{"formula": "C3NH5Cl", "case": "free-standing 2D crystal", "xc": "HSE06", "theoretical smallest direct gap [eV]": 5.568}
{"formula": "Ag2Zn2AlGaS6", "sg": "P1", "xc": "DD-RSH-CAM+SOC", "theoretical smallest direct gap [eV]": 2.729}
{"formula": "calcium hafnium platinum oxide (Ca4HfPtO8)", "sg": "P2/m", "case": "biaxially strained by -4.5% in the (010) plane", "xc": "PBEsol", "theoretical smallest direct gap [eV]": 1.010}
{"formula": "MgCd3Se3Te", "sg": "P3m1", "xc": "Hartree-Fock", "theoretical smallest direct gap [eV]": 6.920}
{"formula": "Ag2PbSiO4", "sg": "I-4", "case": "at 4 GPa", "xc": "GW (G₀W₀@PBEsol)", "theoretical smallest direct gap [eV]": 2.298}
{"formula": "HfSe3", "sg": "Cmcm", "xc": "HSE06+D3(BJ)", "theoretical smallest direct gap [eV]": 1.228}
{"formula": "yttrium copper telluride (YCuTe2)", "sg": "C2/m", "xc": "HSE06", "theoretical smallest direct gap [eV]": 1.275, "direction-averaged hole mass mh (harmonic mean) [m0]": 0.317, "polycrystalline shear modulus in the Voigt-Reuss-Hill approximation [GPa]": 21.00, "VRH Young's modulus [GPa]": 53.58, "Hill-averaged Poisson ratio": 0.276, "longitudinal sound velocity vl (polycrystalline) [km s⁻¹]": 3.357}
{"formula": "magnesium gallium tin nitride (MgGa2SnN4)", "sg": "Pmm2", "xc": "HSE06", "theoretical smallest direct gap [eV]": 1.758}